W (Im-3m), Cl interstitial defect
functional: RPBE + defect scattering theory
remark: spin-orbit coupling would change it
Δρ_0/c in the dilute limit: 16.2 μΩ cm per at.%

N at the Cu/TaN coincidence phase boundary, (111) plane of Cu against the Ta-terminated (0001) plane of WC-type TaN, one impurity atom per 0.66 nm², near-coincidence match of 4:3 surface cells, in-plane rotation 30°, misfit accommodated by straining TaN -0.6% and -0.6%
functional: DFT-PBEsol
remark: the same calculation in r2SCAN missed its lab check; an idealized interface, with no sites tried inside the TaN; the conductor would break within itself first
free-surface minus interface segregation energy per solute atom (Rice-Wang, negative = embrittling), with the solute on the Cu fracture surface: 1.99 eV

isolated slab with 2 metal-atom layers built from bulk P21/c Hf0.5Zr0.5O2 in the (-111) orientation, Hf and Zr on alternate atomic planes, top and bottom surfaces each with 4 × (2 F in place of one O) per 44 Å² cell
functional: HSE06 on r2SCAN+rVV10 geometries
remark: this method missed its lab check; it may have no barrier to the lower form; only metastable; the k-mesh can miss a band edge
bulk-referenced ionization potential on the side with the higher vacuum level: 11.11 eV
ionisation energy from the bulk band edge (face with the lower vacuum level): 10.54 eV

gaseous SiF4(NHMe2), name: (dimethylamine)tetrafluorosilicon
functional: ωB97X-D3(BJ)
Hirshfeld charge q(Si): 0.54 e
minimum Hirshfeld charge on a single F atom: -0.24 e
maximum Hirshfeld partial charge among the F atoms: -0.20 e
Hirshfeld charge on the dimethylamine ligand: 0.31 e

Sc-doped layered hexagonal GaN (33.3% of cation sites, layers held flat), -1% biaxial strain relative to the wurtzite phase's (0001) plane, one Ga32Sc16N48 SQS cell
functional: r2SCAN+rVV10
effective coordination number of Ga: 3.1
average length of bonds to Ga: 1.848 angstrom
effective coordination number of Sc: 3.9
average length of bonds to Sc: 2.027 angstrom
effective coordination number of N: 3.1
average length of bonds to N: 1.892 angstrom

dissociative electron ionisation of an isolated HfCl3(O2CH) molecule giving neutral HfCl2(O2CH), Cl⁺ and 2 outgoing electrons
functional: B2GP-PLYP-D3(BJ)//ωB97X-D3(BJ)
remark: not checked against measurements
0 K thermochemical limit for the reaction: 18.12 eV

single Ti adatom on a monolayer of Ti adopting the in-plane lattice of Ta(110)
functional: transition-state theory on r2SCAN+rVV10 with PBEsol's prefactor
remark: not checked against measurements; functionals disagree on its spin; the added element's arrangement is assumed
per-path rate constant for hopping in the lowest-barrier direction at 25 °C: 6.5e+09 s⁻¹
per-path rate constant for hopping in the lowest-barrier direction at 100 °C: 2.2e+10 s⁻¹
per-path rate constant for hopping in the lowest-barrier direction at 250 °C: 8.5e+10 s⁻¹

MgZn2-type LuOs2, r2SCAN lattice parameters and atomic positions
functional: DFT-PBEsol
average Fermi velocity: 3.35 ×10⁵ m/s

Si, F interstitial defect next to a substitutional Au dopant, total spin moment of 2 μB in the 0 charge state and 1 μB in the -1 charge state
functional: hybrid DFT (HSE06)
remark: it has rearranged away from the named sites; the spin is unsure
configuration coordinate displacement ΔQ for the 0/-1 transition: 7.10 amu^½ Å
maximum atomic displacement between charge states 0 and -1: 0.78 angstrom

amorphous InGaZnO_x (In/Ga/Zn molar ratio 2/2/1), In atom (bonded to 6 O; 3.12 Å from the defect) at interstitial H (charge -1; as H on metal; nearest metals In at 1.9 Å, In at 2.0 Å, In at 2.8 Å, In at 3.1 Å and In at 3.4 Å)
functional: HSE06 on r2SCAN geometries
remark: such values missed their lab check, which had only other elements; a learned potential made the glass; usually not the lowest form at this charge; the sign means little, as η is near 1
C_Q (e²qQ/h) of ¹¹⁵In: -159 MHz

the gas-phase reaction Si(NMe2)4 + HF → SiF(NMe2)3 + HNMe2
functional: ωB97M-V//PBE0-D3(BJ)
remark: not checked against measurements; the barrier from the reactants' complex may be much higher
ΔH^‡ at 298 K for one step, referenced to isolated reactants: 29.3 kJ/mol
one-step free-energy barrier at T = 298 K and p = 1 bar, measured from the isolated reactants: 75 kJ/mol
one-step free-energy barrier at T = 500 K and p = 1 bar, measured from the isolated reactants: 105 kJ/mol
one-step free-energy barrier at T = 700 K and p = 1 bar, measured from the isolated reactants: 136 kJ/mol

the aqueous oxidation of the Si-Ge bond of SiH(GeH3)(SiH3)-GeH3 (a cluster model of SiGe) by peracetic acid, 3 further explicit waters, etchant at 1 mol/L, one-step oxidation
functional: r2SCAN-D4/SMD//B3LYP-D4
remark: this method missed its lab check; the change with temperature is unreliable; ωB97M-V's barriers for Ge and SiGe are far above those from measured etch rates
per-bond log10 TST rate (rate in s⁻¹) for 1 M etchant at T = 80 °C: -0.3

amorphous InGaZnO4 with a low mass density of 5.24 g cm⁻³, O atom (bonded to 2 In and 1 Zn; 3.60 Å from the defect) at an O vacancy (charge 0; the missing O was bonded to 2 In and 2 Zn; nearest metals In at 1.7 Å, Zn at 1.9 Å, In at 2.1 Å, Zn at 2.1 Å and Ga at 3.4 Å)
functional: HSE06 on r2SCAN geometries
remark: such values missed their lab check; a learned potential made the glass
¹⁷O C_Q: 5.10 MHz

initially clean Al(111) after adsorption of 7.3 H atoms per nm², removal of one surface atom as AlH3(g), 0.83 nm² supercell
functional: RPBE//r2SCAN+rVV10
remark: not checked against measurements; a rebuilt layer, which a real surface needn't reach; an upper bound
removal energy at the easiest site found, with any ligands taken from the surface: 1.17 eV

Al7BN8 (Cm), S on N's site, an ordered alloy, on the 2a site with 1 B + 3 Al neighbours at a mean 1.83 Å
functional: DFT (r2SCAN)
remark: this charge state isn't settled; may be far off, from a poor partition
QTAIM charge of the S atom with the defect in the +1 charge state: -1.64 e
QTAIM charge of the S atom with the defect in the -1 charge state: -1.73 e

amorphous InGaO_x (In/Ga = 1/5), O atom (bonded to 1 In and 2 Ga; 3.01 Å from the defect) at an O vacancy holding one H (charge +1; as H on metal; the missing O was bonded to 1 In and 3 Ga; nearest metals Ga at 2.0 Å, In at 2.3 Å, Ga at 2.4 Å, Ga at 2.9 Å and In at 3.6 Å)
functional: HSE06 on r2SCAN geometries
remark: such values missed their lab check; a learned potential made the glass
¹⁷O C_Q: 5.59 MHz

Ti-substituted Pbca Hf0.5Zr0.5O2 (antipolar orthorhombic), Ti/(all cations) = 6.25%, epitaxial constraint: polar phase (111), biaxial strain +1%, orientation of lowest energy for this phase, 1 SQS, Hf15Zr15Ti2O64
functional: r2SCAN+rVV10
effective coordination number of Ti: 6.2
average length of bonds to Ti: 2.048 angstrom
effective coordination number of Hf: 6.8
average length of bonds to Hf: 2.142 angstrom
effective coordination number of Zr: 6.8
average length of bonds to Zr: 2.155 angstrom

isolated system of one neutral arsenic atom and one neutral bismuth atom, lowest-energy electronic state found
functional: scalar-relativistic r2SCAN
highest occupied orbital eigenvalue ε_H at 0.8 Å: -2.45 eV
highest occupied orbital eigenvalue ε_H at 0.9 Å: -2.69 eV
highest occupied orbital eigenvalue ε_H at 1 Å: -3.02 eV
highest occupied orbital eigenvalue ε_H at 1.1 Å: -3.41 eV
highest occupied orbital eigenvalue ε_H at 1.2 Å: -3.80 eV
highest occupied orbital eigenvalue ε_H at 1.3 Å: -4.18 eV

amorphous InGaZnO_x (In/Ga/Zn molar ratio 10/1/1), O atom (bonded to 2 In and 1 Ga; 2.80 Å from the defect) at interstitial H (charge -1; as a hydroxyl; nearest metals In at 2.6 Å, Ga at 2.7 Å, In at 2.7 Å, In at 3.1 Å and Zn at 3.2 Å)
functional: HSE06 on r2SCAN geometries
remark: such values missed their lab check; a learned potential made the glass; metals trap two of the electrons, and in HSE06 such forms are almost never as stable as charge +1; includes a lasting rearrangement of the glass
¹⁷O C_Q: 5.49 MHz

α-cristobalite SiO2(101) surface with 4.9 single silanol groups per nm², Hf atom (in C6H20HfN3O3Zr; bonded to 2 O and 3 N) of the adsorbed product of the step Zr-O-H* + Hf(NMe2)4 → Zr-O-Hf(NMe2)3* + HNMe2 (earlier: ZrCl4 binds at O-H and loses Cl as HCl, then H2O replaces the grafted group's Cl with OH, releasing HCl (three times)), surface coverage 0.61 nm⁻²
functional: HSE06 ΔSCF on r2SCAN+rVV10 geometries
remark: not checked against measurements; the product may have lower forms; less sure for a transition metal in a compound
Hf 4f7/2 BE shift vs. Hf coordinated by 4 N in a free TDMAH molecule: 0.59 eV

Ge(100)-(2×1):Cl with one Cl on each dimer atom, etch step (*Ge)GeCl3 + H(g) → *Ge• + GeHCl3(g) (H• breaking the last Ge-Ge back bond; once the site has reacted with 2 Cl2), 1.28 nm² supercell
functional: transition-state theory on HSE06-D3(BJ)//r2SCAN+rVV10 with a ωB97M-V cluster correction
remark: r2SCAN+rVV10 missed its lab check on barriers; includes the strain of a crowded layer; semilocal DFT tends to lower or remove radicals' barriers
log10 of the rate per vacant site in s⁻¹ for barrier crossing from the gas phase, 1 Torr and 25 °C: -3.0
log10 of the rate per vacant site in s⁻¹ for barrier crossing from the gas phase, 1 Torr and 250 °C: 0.5
log10 of the rate per vacant site in s⁻¹ for barrier crossing from the gas phase, 1 Torr and 600 °C: 2.3

additional magnesium atom in the amorphous TaC matrix, relaxed from the largest voids, site-averaged
functional: PBEsol on r2SCAN geometries
remark: the same calculation in r2SCAN missed its lab check; a learned potential made the glass; the glass settled further at some sites; other atoms move most in some hops; single hops understate the barrier to diffusion
smallest single-jump activation barrier: 1.90 eV
insertion energy at the transition state of the easiest hop, with respect to bulk Mg: 1.00 eV

Ru (P6_3/mmc), free-standing [0001] nanowire (d = 0.8 nm), periodic cell of 16 atoms, current parallel to the wire, at 300 K
functional: RPBE on rescaled r2SCAN geometries
remark: not checked against measurements
Sharvin conductance: 4.68 G₀
ballistic Landauer conductance per cross-sectional area G/A: 0.699 ×10¹⁵ S/m²
ratio of ballistic conductance per cross-sectional area to that of the bulk: 0.424
ratio of electrical conductivity to that of the bulk for a common constant relaxation time: 0.125
ballistic conductance fraction max(G↑, G↓)/(G↑ + G↓): 50 %

anatase polymorph of TiO2 with 1 O-site vacancy and substitution of 1 Ti by Zn per 16 formula units, stress-free, lowest-energy arrangement identified
functional: DFT-PBEsol
remark: the same calculation in r2SCAN+rVV10 missed its lab check; these methods wrongly put other TiO2 phases below rutile
ΔE vs. rutile: -30.3 meV per formula unit

the gas-phase dissociative electron attachment e⁻ + AlH(SiH3) → Al(SiH3)⁻ + H
functional: ωB97M-V//ωB97X-D3(BJ)
remark: not checked against measurements
0 K thermochemical limit for the reaction: 1.47 eV

the gas-phase dissociative ionization e⁻ + Hdmpd → CH3CCHC(CH2)CH3⁺ (rearranged) + CH3 + 2 e⁻, parent molecule: 2,4-dimethyl-1,3-pentadiene
functional: B2GP-PLYP-D3(BJ)//ωB97X-D3(BJ)
remark: this method's mean absolute error is over its lab check's limit
0 K thermochemical limit for the reaction: 9.93 eV

CH3C(CH2)CH3(ads) on NiAl(110) with Al/Ni termination
functional: RPBE//rev-vdW-DF2
remark: the same calculation in rev-vdW-DF2 missed its lab check
chemisorption or physisorption energy (negative if bound): 0.18 eV
ΔE_form (ref. CH4(g) and H2(g)): 3.86 eV

isolated neutral Ni–Ni atom pair, lowest electronic state found, unrestricted calculation
functional: scalar-relativistic MP2
remark: unlike r2SCAN's
difference between the numbers of majority- and minority-spin electrons at 0.3 Å: 2
difference between the numbers of majority- and minority-spin electrons at 1.1 Å: 0.00
difference between the numbers of majority- and minority-spin electrons at 1.3 Å: 0.00
difference between the numbers of majority- and minority-spin electrons at 1.4 Å: 0.00
difference between the numbers of majority- and minority-spin electrons at 1.5 Å: 0.00
difference between the numbers of majority- and minority-spin electrons at 2 Å: 0.00

monoclinic (P21/c) Hf0.5Zr0.5O2 with Lu on 12.5% of the cation sites and compensating vacancies on 3.12% of the O sites, stress-free, one quasi-random Hf14Zr14Lu4O62 cell
functional: r2SCAN+rVV10
remark: not checked against measurements
average high-frequency dielectric constant ε_∞: 4.57

gas-phase reaction [Ti(SH)4]2 → 2 Ti(SH)4
functional: a collision-limit estimate on ωB97M(2)//PBE0-D3(BJ)
remark: not checked against measurements
upper-limit estimate of log10(k_∞ / s⁻¹) at T = 200 °C: 10.0
upper-limit estimate of log10(k_∞ / s⁻¹) at T = 300 °C: 11.9

rutile TiO2 (P4_2/mnm), substitutional W on the Ti site, chemical potentials referenced to the elemental phases
functional: rev-vdW-DF2 with HSE06 band edges
remark: not checked against measurements
formation energy (E_F = E_g/2): 1.46 eV
most stable charge state with the Fermi level at midgap: 2 e

CH2CHC adsorbed on the Si-terminated HfSi(210) surface (b < c < a)
functional: rev-vdW-DF2
remark: this method missed its lab check
ΔE_form (ref. CH4(g) and H2(g)): 2.85 eV